First-principles data

With r²SCAN on HSE06 geometries, we obtain for the F(O)-Cl(O) complex in α-aluminum(III) oxide in R-3c (charge -1, spin 1/2, about C1 symmetry, nucleus: F with 3 Al at 1.80 to 2.03 Å and 1 O at 2.06 Å, part of the defect, 1.8 Å from the atom with the most spin) (remark: this charge is never the stable one; in a test radical the isotropic part was over 25% off the all-electron value) an a_iso(¹⁹F) of 39.3 MHz and an axial component b of the fluorine-19 hyperfine interaction (A∥ = a_iso + 2b) of 56.5 MHz.

With transition-state theory on r²SCAN+rVV10, we obtain for the reaction Si2H6(g) + H* → SiH3* + SiH4(g) (exchange with a surface group; the molecule's Si atom bonds to the surface group's H atom, and the rest of the molecule stays on the surface) at a surface P atom on GaP(001)-(2×2):H (dimers each with one H adsorbed, cell 1.18 nm²) (remark: not checked against measurements) a log10 of the number of barrier crossings per second per free site from the gas at 1 Torr and 400 °C of -7.0, a log10 of the number of barrier crossings per second per free site from the gas at 1 Torr and 550 °C of -5.1, a log10 of the number of barrier crossings per second per free site from the gas at 1 Torr and 700 °C of -3.8, a log10 of the rate constant (s⁻¹) for reaction from the adsorbed state at 400 °C of 0.2, a log10 of the rate constant (s⁻¹) for reaction from the adsorbed state at 550 °C of 2.6 and a log10 of the rate constant (s⁻¹) for reaction from the adsorbed state at 700 °C of 4.2.

With TASK on r²SCAN geometries, we obtain for Pb-doped GaSb (F-43m, 5.5×10²⁰ cm⁻³, 3.12% of Ga sites substituted) (neutral dopants in a periodic supercell, lattice constants fixed at the undoped r2SCAN+rVV10 values, without SOC) (remark: not checked against measurements; its carriers are neither clearly free nor bound) a proportion of the CBM wavefunction residing on Pb of 2.8 % and a CBM spin splitting (minority − majority) of 0.011 eV.

Calculations on the reaction O-SnCl3* + H2O → O-SnCl2(OH)* + HCl (co-reactant's ligand exchange; following O-H* + SnCl4 → O-SnCl3* + HCl; the grafted Sn is bonded to one O and one OH of the surface) on hydroxylated wurtzite ZnO(0001) surface with a bridging OH density of 5.6 nm⁻² (surface supercell of 1.08 nm²) with r²SCAN+rVV10 (remark: not checked against measurements; the polar slab has an unscreened field) yield an E_ads before reaction (negative = bound) of -1.43 eV, a reaction energy after desorption of the gaseous product, relative to the separated reactants of 0.63 eV, an energy of reaction from isolated reactants to isolated products, at the best site identified of 0.21 eV, a product-complex energy relative to the separated reactants (products adsorbed, not yet desorbed) of 0.13 eV and an E_des (product) of 0.50 eV.

With r²SCAN + one-dimensional multiphonon theory with HSE06 coupling, we obtain for the v(Ga)-Mg(Ga) complex in hexagonal gallium mononitride (μ_tot(q = 0) = 0 μB, μ_tot(q = -1) = 1 μB, q = -1 in a metastable atomic configuration) (remark: the spin is unsure; a lower electronic state was found; other routes probably dominate; such values missed their lab check badly, and real capture can be far faster) a direct nonradiative multiphonon hole capture cross section at T = 300 K, initial charge state -1 of 8.1e-17 cm².

With LAK on r²SCAN geometries, we obtain for an O atom (bonded to 2 In and 1 Ga at 1.87 to 2.09 Å) in amorphous In-Ga-Zn oxide (In:Ga:Zn = 2:1:2) (defect-free, quenched sample 7) (remark: such values missed their lab check; a learned potential made the glass) a C_Q(¹⁷O) of 4.73 MHz.

Calculations on iron on the aluminum site at the undissociated basal-plane screw dislocation in AlN (aluminium nitride) in P6₃mc (Burgers vector 1/3⟨11-20⟩, line along ⟨11-20⟩, core structure: shuffle set, in the middle of a six-membered ring, one defect per 12.4 Å of line) with r2SCAN (remark: not checked against measurements) yield a +1/0 charge-state transition energy at the dislocation core, referenced to the bulk valence band edge of 0.84 eV, a 0/-1 charge-state transition energy at the dislocation core, referenced to the bulk valence band edge of 2.36 eV, a -1/-2 charge-state transition energy at the dislocation core, referenced to the bulk valence band edge of 4.36 eV, a (+1/0) transition level above the bulk valence band maximum for the defect in bulk material of 0.37 eV and a (0/-1) transition level above the bulk valence band maximum for the defect in bulk material of 3.09 eV.

Calculations on the Cᵢ-Sn(C) complex in diamond (carbon) (charge +1, Cs symmetry, atom: the defect's C, with 3 C as neighbours) with r2SCAN (remark: the defect has a further local mode, which wasn't calculated) yield a highest local vibrational mode (LVM) frequency with only this atom allowed to move of 1596 cm^-1, an Einstein-oscillator wavenumber ν̃_E for one atom vibrating along its second-stiffest axis in an otherwise rigid lattice of 1331 cm^-1 and a lowest principal Einstein frequency of the atom with the rest of the lattice held fixed of 503 cm^-1.